{"compound": "substitutional N at the O site in a-InGaZnO with In:Ga:Zn = 3:2:1", "system": "at an O site with original Ga–O bonds of 1.88 and 1.89 Å and In–O bonds of 2.25 and 2.29 Å, EF at the CBM, referenced to ½N2 and ½O2", "method": "DFT-r2SCAN", "remark": "a learned potential made the glass; not checked against measurements, and a related check on crystals missed; one site in one model", "formation energy (charge +1) [eV]": 5.37, "formation energy (charge -1) [eV]": 4.14}
{"compound": "beta-silicon nitride", "system": "Si vacancy defect (Vac_Si), spin state with total moment 2 μB for defect charge 0 and 1 μB for defect charge -1", "method": "DD-r2SCAN", "remark": "such barriers missed their lab check, and real ones can be far lower", "Marcus capture barrier (hole capture at charge -1) [eV]": 0.23}
{"compound": "W (110), bare", "system": "reaction Hf(NEtMe)4 → C12H31HfN4* + H* (by C-H scission; Hf(NEtMe)4 = tetrakis(ethylmethylamido)hafnium) at a full inhibitor layer of acetylacetone (enol) (bound by Hacac → C5H7O2* + ½ H2; 2.7 per nm²), less one molecule per cell,, A = 1.48 nm², P = 10 Pa", "method": "transition-state theory on r2SCAN+rVV10", "remark": "not checked against measurements; an unconfirmed saddle; assumes that the H is carried off; other bonds change too; with estimated vibrations", "log10 of the net rate per site in s⁻¹, ignoring competing reactions (150 °C)": -0.1, "log10 of the net rate per site in s⁻¹, ignoring competing reactions (250 °C)": -1.5, "log10 of the net rate per site in s⁻¹, ignoring competing reactions (350 °C)": -2.4}
{"compound": "the Σ29 (423)[11-2] symmetric tilt grain boundary in rock-salt MgO", "method": "DFT-PBEsol", "remark": "from thin grains and few k-points, so it can be tenths of an eV off", "highest occupied level relative to the bulk valence band maximum [eV]": 0.32, "lowest empty level relative to the bulk conduction band minimum [eV]": -1.06}